Simulation summary

La replacing Rh in RhAl (rhodium aluminide) in Pm-3m, cubic was studied in RPBE on r2SCAN geometries (remark: not checked against measurements; may not be converged with the cell's size), where its heat of solution of lanthanum (references: bulk La and bulk Rh) equals 5.72 eV.

Within RPBE at r2SCAN's lattice, the H interstitial next to Y replacing Ge in hexagonal germanium dioxide (charge 0, C1 symmetry, local vibrational mode: the 2nd highest of 4, a bend or wag of H across its bond to O) is found to have a harmonic frequency calculated in the 72-atom host supercell with one k-point of 1143 cm^-1.

a single Fe adatom on monolayer 1T-HfS2 was studied in r2SCAN+rVV10 (remark: may depend on the cell and k-mesh), where its shortest interatomic distance to S at the top of the lowest hopping barrier equals 2.18 Å, its adatom z coordinate at the saddle point of the easiest hop, with the clean surface's topmost atom at z = 0 equals 0.94 Å, its Bader charge in the transition state (TS) of the easiest hop equals 0.74 e and its absolute Hirshfeld spin moment of the adatom at the saddle point of the easiest hop equals 2.98 Bohr magnetons.

Within RPBE//rev-vdW-DF2, CCCH₂CH₂C(O)O(a) → CCCH₂CHC(O)O(a) + H(a) on the Ir(100) facet (remark: not checked against measurements) is found to have a ΔEr (each adsorbed species calculated separately) of 0.40 eV.

Within r²SCAN, an O atom (bonded to 1 In and 3 Zn; 3.26 Å from the defect) at interstitial H (charge +1; as a hydroxyl; nearest metals Zn at 2.4 Å, Zn at 2.5 Å, Zn at 2.5 Å, Zn at 2.6 Å and Zn at 2.6 Å) in amorphous ternary oxide containing indium and zinc in a mole ratio of 1 to 5 (remark: such values missed their lab check; a learned potential made the glass; includes a lasting rearrangement of the glass) is found to have a ¹⁷O QCC (C_Q) of -2.94 MHz and an EFG tensor asymmetry of 0.73.

a supported 5-atom Au cluster on hydroxylated m-HfO₂(-111) bearing 2.3 terminal and 2.3 bridging OH groups per square nanometre (lowest flat-lying form) was studied in r2SCAN+rVV10, where its d_min(Au-Au) in the cluster equals 2.57 Å, its d_min to surface O equals 2.23 Å, its sum of the Bader charges of the cluster atoms equals -0.18 e, its sum of the Hirshfeld spin moments of the cluster atoms equals 0.8 Bohr magnetons and its E_adh (vs. isolated cluster at its as-adsorbed geometry, positive if bound) equals 3.85 eV.

An O atom (bonded to 3 In and 1 Zn at 1.90 to 2.22 Å) in amorphous ternary oxide containing indium and zinc in a mole ratio of 5 to 1 (defect-free, quenched sample 6) was studied in LAK on r2SCAN geometries (remark: such values missed their lab check; a learned potential made the glass), where its ¹⁷O QCC (C_Q) equals -2.24 MHz.

Within r2SCAN on r2SCAN+rVV10 geometries, the reaction Si-CH3 + CH3OH → Si-OCH3 + CH4 of one molecule with one Si-CH3 bond in amorphous Si₄₀C₄₄H₆₀ (SiC:H, [H] = 42 at.%) (lowest found in a search over such bonds) (remark: the same calculation in r2SCAN+rVV10 missed its lab check on reaction energies; the glass is a bond-switching model) is found to have an energy of reaction (referenced to the free gas and pristine glass, with the byproduct desorbed to the gas phase, negative when favorable) of -1.39 eV.

A Ga atom (bonded to 6 O; to 5 O without the defect; 3.95 Å from the defect) at interstitial H (charge -1; as a hydroxyl; nearest metals Ga at 2.5 Å, Ga at 2.5 Å, Ga at 2.5 Å, Zn at 2.6 Å and Ga at 3.2 Å) in amorphous Ga-Zn oxide (Ga:Zn = 5:1) was studied in r²SCAN (remark: not checked against measurements; a learned potential made the glass; metals trap two of the electrons; without the cell's charged background, about 0.2 eV higher per unit of positive charge; with the core hole its sign may differ), where its initial-state contribution to the Ga 1s binding energy shift from the average over Ga atoms in the defect-free film equals -0.15 eV and its initial-state Ga 1s core-level shift (CLS) from the same atom's binding energy in the pristine structure equals -0.08 eV.

An O atom (of a hydroxyl; neighbours Zn at 1.98 Å (which has 4 O), In at 2.17 Å (6 O); H at 0.968 Å; 0.97 Å from the defect) at interstitial H (charge -1; as a hydroxyl; nearest metals Zn at 2.4 Å, In at 2.7 Å, In at 3.1 Å, Ga at 3.1 Å and Ga at 3.2 Å) in amorphous In-Ga-Zn oxide (In:Ga:Zn = 4:1:1) was studied in LAK ΔSCF on r2SCAN geometries (remark: a learned potential made the glass; it may ionize in a larger cell; metals trap two of the electrons, and in HSE06 such forms are almost never as stable as charge +1; includes a lasting rearrangement of the glass; without the cell's charged background, about 0.2 eV higher per unit of positive charge), where its O 1s XPS binding energy shift vs. the mean over O atoms in the defect-free film equals 1.07 eV.

Within r²SCAN, Nb diffusion along the bcc Mo Σ3[1-10](111) STGB (remark: this method missed its lab check) is found to have an excess energy of Nb on a substitutional site over the most favorable Nb configuration there of 0.00 eV, a relative energy of the substitutional Nb–vacancy pair on Mo sites, referenced to the most stable Nb state there of 0.83 eV and an excess energy of interstitial or interstitialcy Nb over the most favorable Nb state there of 0.90 eV.

NiCp(NO) adsorbed on Ni-terminated δ-Ni2Si(100) (axes b < a < c) precovered with 15.3 Si per nm² (1.05 nm² cell) was studied in r2SCAN+rVV10//rev-vdW-DF2 (remark: the same calculation in rev-vdW-DF2 missed its lab check on clean surfaces), where its adsorption energy ΔE_ads (exothermic negative) equals -2.83 eV.